[r2SCAN+rVV10 with HSE06 band edges] I4₁/a SrWO₄(101) grown on P3̄m1 SrZn₂P₂(0001): band offset VBM(SrWO₄) − VBM(SrZn₂P₂) = -3.24 eV, band offset CBM(SrWO₄) − CBM(SrZn₂P₂) = 1.26 eV